Compound & Space group & Case & Method & Remark & Result \\
\hline
Cu$_4$Sr$_2$GeAs$_3$ & P$\bar{4}$m2, tetragonal & - & HSE06 & - & density of states within about 0.4 eV of the Fermi energy 0.249 states/eV per atom \\
Sn$_3$GaMg$_4$Ba$_2$ & P$\bar{4}$m2, tetragonal & neutral vacant Mg site (site 3 of 3), 30-atom cell, from the pure elements & r2SCAN+SOC & doubtful: it includes the strain energy of another functional's geometry & defect formation energy 1.03 eV \\
MoW$_2$Ta$_3$ & Cmmm, orthorhombic & Ag-for-Mo substitution, 16.7% Ag & r²SCAN & - & lattice parameter along the a axis 4.560 Å; lattice constant b 13.70 Å; length of lattice vector c 6.453 Å; average nearest-neighbor distance at the 8-coordinate dopant site 2.844 Å; atomic volume change ΔΩ/Ω$_0$ 0.411 % \\
Pd$_3$Te$_2$ & - & (010)-cut slab, about 11 Å thick & PBEsol & - & density of states within about 0.2 eV of the Fermi energy 0.624 states/eV per atom \\
CdBr2 & P63mc & sheet, 1 layer & r2SCAN+D4 & - & ionization potential (IP) 7.64 eV \\
HfIn$_2$Se$_3$ & P2$_1$/m, monoclinic & two-dimensional (2D) nanosheet, 2 layers & LDA & doubtful: the gap is so narrow that the bands may be inverted & directional harmonic mean hole mass ⟨1/m$_h$*⟩⁻¹ 0.537 m₀ \\
Pt$_4$CaGe$_2$ & P4$_2$/mnm, tetragonal & - & r²SCAN & - & density of states within about 0.4 eV of the Fermi energy 0.404 states/eV per atom \\
Ti6Pt7Al16 & Fm-3m & Ni substituting for Pt (site 1 of 2), 1 in 7 & optB86b-vdW & doubtful: it includes the strain energy of another functional's geometry & substitution energy 1.00 eV \\
Sn$_4$GeSi$_3$ & R3m, rhombohedral & neutral vacant Si site (next to 4 Si), 32-atom cell, from the pure elements & HSE06 & doubtful: it includes the strain energy of another functional's geometry & defect formation energy 2.05 eV \\
AlCoHf (10$\bar{1}$0) & P$\bar{6}$2m, hexagonal & 5.9 Å film & HSE06 & doubtful: it includes the strain energy of another functional's geometry & surface formation energy 2.32 J m⁻² \\
Pd$_2$LaF$_8$ & C2/m, monoclinic & Ni-for-Pd substitution, 1 in 6 & PBEsol & - & highest spin moment of any atom 1.740 Bohr magnetons \\
Hf$_2$MgO$_5$ & Cmcm, orthorhombic & - & r²SCAN & - & cell volume per atom 13.1 Å³ per atom \\